Computed values

* a-GeSe<sub>2</sub>, reaction Se-Se + HCl → Se-Cl + H-Se of one molecule with one Se-Se bond, lowest-lying among such bonds considered: rev-vdW-DF2 on r2SCAN+rVV10 geometries (remark: barely checked against measurements; a learned potential made the glass; probably about 0.2 eV too low, to judge by coupled cluster on molecules; the attacked bond doesn't fully break) energy of the transition state with respect to the separated reactants (free molecule and glass) 0.85 eV
* a-ZnSnO<sub>3</sub>, reaction Sn-O + HF → Sn-F + H-O of one molecule with one Sn-O bond, lowest-lying among such bonds considered: r2SCAN on r2SCAN+rVV10 geometries (remark: barely checked against measurements; a learned potential made the glass; probably about 0.2 eV too low, to judge by coupled cluster on molecules; the search is unsure in glasses with a metal; the molecule may have easier ways to react; the attacked bond doesn't fully break; the energy may include a settling of the glass) energy of the transition state with respect to the separated reactants (free molecule and glass) 0.12 eV
* OSG network (SiCOH) of composition Si<sub>30</sub>C<sub>10</sub>O<sub>55</sub>H<sub>30</sub> with a third as many CH3 groups as silicon atoms, reaction Si-O + CH3OH → Si-OCH3 + H-O of one molecule with one Si-O bond, one bond chosen as representative, 1.62 Å long, coordination 4 O at the attacked Si and 2 Si at the leaving O, angle at that O 136°: r2SCAN on r2SCAN+rVV10 geometries (remark: barely checked against measurements; the glass is a bond-switching model; probably about 0.2 eV too low, to judge by coupled cluster on molecules; the highest of 2 saddles) energy of the transition state with respect to the separated reactants (free molecule and glass) 1.82 eV, activation energy relative to the molecule's lowest-energy state next to the bond 1.54 eV
* Si<sub>0.5</sub>Ge<sub>0.5</sub>(100)-(2×1), with one Cl on each dimer atom, etch step Cl(g) → Cl (on the site's own Ge), with none of the surface's bonds parted, though Ge-Ge is stretched to 3.0 Å (the first reaction of Cl• near the Ge-Si dimer bond of (*Ge)2(*SiCl)GeCl), initial Ge coordination: Cl at 2.16, Ge at 2.44, Ge at 2.45, Si at 2.47 Å, lateral cell area 1.22 nm²: r2SCAN+rVV10 (remark: this method missed its lab check on barriers; another bond may react more easily; its electronic state is in doubt; one random arrangement of the alloy; semilocal DFT tends to lower or remove radicals' barriers; the etchant has already bound at the start; the saddle may be that of another motion; without the halogen atom's spin-orbit coupling) energy of the transition state relative to the isolated reactants -1.25 eV
* a-GeSe, reaction Ge-Se + H2O → Ge-OH + H-Se of one molecule with one Ge-Se bond, for a representative 2.37 Å Ge–Se bond, attacked Ge coordinated by 2 Se and 2 Ge, leaving Se by 2 Ge, Ge–Se–Ge angle 107°: rev-vdW-DF2 on r2SCAN+rVV10 geometries (remark: barely checked against measurements; a learned potential made the glass; probably about 0.2 eV too low, to judge by coupled cluster on molecules; the highest of 2 saddles) energy of the transition state with respect to the separated reactants (free molecule and glass) 1.48 eV
* α-SiO<sub>2</sub> (cristobalite) (101) functionalized with 4.9 NH<sub>2</sub> groups per nm², etch step (*O)SiF3 + HCl(g) → *OH + SiClF3(g) (HCl breaking the last Si-O back bond; once the site has reacted with 2 HF), simulation cell of 1.63 nm²: HSE06-D3(BJ)//r2SCAN+rVV10 with a CCSD(T) cluster correction (remark: r2SCAN+rVV10 missed its lab check on barriers; a higher saddle may lie on the way; the surface is metastable, as it has a lower form) E(TS) − E(separated reactants) 1.18 eV, E(TS) − E(adsorbed products) 0.82 eV
* F-covered bixbyite Y<sub>2</sub>O<sub>3</sub>(111) with 3.1 F atoms per nm², ligand transfer F* + Al(CH3)3 → CH3* + AlF(CH3)2, which hands CH3 to a top Y atom (originally bonded to 3 O and 3 F), surface area of 1.94 nm² per cell: rev-vdW-DF2//r2SCAN+rVV10 (remark: r2SCAN+rVV10 missed its lab check on barriers; a higher saddle may lie on the way; a lower path may exist; the barrier may be largely the molecule's release from another site; the saddle may be that of another motion) energy of the transition state relative to the isolated reactants 0.51 eV, reverse reaction barrier with the products still adsorbed 2.13 eV
* hydrogenated amorphous silicon, with 10% H (modelled as H12Si108), reaction Si-H + H2S → Si-SH + H2 of one molecule with one Si-H bond, at one 1.5 Å bond picked for a low product, with the attacked Si bonded to 1 H and 3 Si, and the leaving H to 1 Si: r2SCAN on r2SCAN+rVV10 geometries (remark: barely checked against measurements; a learned potential made the glass; some cells of the glass have a lower form; probably about 0.2 eV too low, to judge by coupled cluster on molecules) energy of the transition state with respect to the separated reactants (free molecule and glass) 1.84 eV
* BPSG with an atomic ratio B:P:Si = 3:2:14 (modeled as Si<sub>28</sub>B<sub>6</sub>P<sub>4</sub>O<sub>75</sub>), reaction Si-O + H2S → Si-SH + H-O of one molecule with one Si-O bond, avg. over 3 typical bond sites: r2SCAN+rVV10 (remark: barely checked against measurements; the glass is a bond-switching model; probably about 0.2 eV too low, to judge by coupled cluster on molecules) energy of the transition state with respect to the separated reactants (free molecule and glass) 2.18 eV, activation energy relative to the molecule's lowest-energy state next to the bond 2.01 eV
* amorphous Zr2Al2O7, reaction Zr-O + NH3 → Zr-NH2 + H-O of one molecule with one Zr-O bond, mean over 3 typical bonds: rev-vdW-DF2 on r2SCAN+rVV10 geometries (remark: barely checked against measurements; a learned potential made the glass; probably about 0.2 eV too low, to judge by coupled cluster on molecules; the search is unsure in glasses with a metal; at some sites the attacked bond doesn't fully break; at some sites it includes a lasting rearrangement of the glass) energy of the transition state with respect to the separated reactants (free molecule and glass) 3.59 eV
* borosilicate glass with an atomic ratio B:Si = 4:15 (modeled as Si<sub>30</sub>B<sub>8</sub>O<sub>72</sub>), reaction B-O + H2 → B-H + H-O of one molecule with one B-O bond, lowest-lying among such bonds considered: r2SCAN+rVV10 (remark: barely checked against measurements; the glass is a bond-switching model; probably about 0.2 eV too low, to judge by coupled cluster on molecules) energy of the transition state with respect to the separated reactants (free molecule and glass) 1.79 eV
* a-InGaZnO<sub>4</sub>, reaction Ga-O + H2O → Ga-OH + H-O of one molecule with one Ga-O bond, single typical site, bond length 1.84 Å, target Ga coordination: 4 O, leaving O coordination: 2 Ga and 1 Zn, angles to the bond at O: 115°, 122°: rev-vdW-DF2 on r2SCAN+rVV10 geometries (remark: barely checked against measurements; a learned potential made the glass; other bonds change too; probably about 0.2 eV too low, to judge by coupled cluster on molecules; the search is unsure in glasses with a metal; the attacked bond doesn't fully break; a higher saddle may lie on the way) energy of the transition state with respect to the separated reactants (free molecule and glass) 1.82 eV
* organosilicate glass (SiCOH) with 25% of its bridges as Si-CH<sub>2</sub>-Si (Si<sub>32</sub>C<sub>16</sub>O<sub>48</sub>H<sub>32</sub> model), reaction Si-C + H2S → Si-SH + H-C of one molecule with one Si-C bond, one bond chosen as representative, 1.84 Å long, coordination 3 O + 1 C at the attacked Si and 2 H + 2 Si at the leaving C, angles to the bond at that C 110°, 110°, 110°: rev-vdW-DF2 on r2SCAN+rVV10 geometries (remark: barely checked against measurements; the glass is a bond-switching model; other bonds change too; probably about 0.2 eV too low, to judge by coupled cluster on molecules) energy of the transition state with respect to the separated reactants (free molecule and glass) 2.49 eV, activation energy relative to the molecule's lowest-energy state next to the bond 2.97 eV
* bare monoclinic HfO2(-111), reaction CCTBA → CO* + C11H10Co2O5* (dissociative adsorption), 1.31 nm² cell: rev-vdW-DF2//r2SCAN+rVV10 (remark: r2SCAN+rVV10 missed its lab check on barriers; a higher saddle may lie on the way; a lower path may exist) apparent activation energy (TS relative to the separated reactants) 1.70 eV, reverse activation barrier E<sub>a</sub>(rev) 1.37 eV
* hydrogenated amorphous silicon carbide (SiC:H) with 42% H (modelled as Si40C44H60), reaction Si-Si + CH3OH → Si-OCH3 + H-Si of one molecule with one Si-Si bond, at one 2.39 Å bond picked for a low transition state, with the attacked Si bonded to 2 C and 2 Si, and the leaving Si to 1 H, 2 C and 1 Si at angles of 98°, 116° and 116° to the bond: PBE0-D3(BJ) on r2SCAN+rVV10 geometries (remark: barely checked against measurements; the glass is a bond-switching model; probably about 0.2 eV too low, to judge by coupled cluster on molecules) energy of the transition state with respect to the separated reactants (free molecule and glass) 1.79 eV, activation energy relative to the molecule's lowest-energy state next to the bond 1.68 eV
* a-MgSiO<sub>3</sub>, reaction Mg-O + H2 → Mg-H + H-O of one molecule with one Mg-O bond, for one 1.99 Å bond chosen as representative, with 5 O around the Mg under attack and 1 Si plus 2 Mg around the leaving O, at 121° and 145° to the bond: r2SCAN on r2SCAN+rVV10 geometries (remark: barely checked against measurements; a learned potential made the glass; other bonds change too; probably about 0.2 eV too low, to judge by coupled cluster on molecules; the search is unsure in glasses with a metal; the attacked bond doesn't fully break; a higher saddle may lie on the way) energy of the transition state with respect to the separated reactants (free molecule and glass) 2.13 eV, activation energy relative to the molecule's lowest-energy state next to the bond 1.81 eV